Calculated properties

r2SCAN+rVV10 run on tetragonal Ba2La4Sb3O2 (I4/mmm) finished: mean Bader basin volume (Ba) = 30.5 Å³, mean Bader basin volume (La) = 23.7 Å³, mean Bader basin volume (Sb) = 48.8 Å³, mean Bader basin volume (O) = 15.5 Å³
r2SCAN run on tetragonal Sc2TaNbGe2 (P-4m2) finished: mean Bader basin volume (Sc) = 12.2 Å³, mean Bader basin volume (Ta) = 18.2 Å³, mean Bader basin volume (Nb) = 17.0 Å³, mean Bader basin volume (Ge) = 27.1 Å³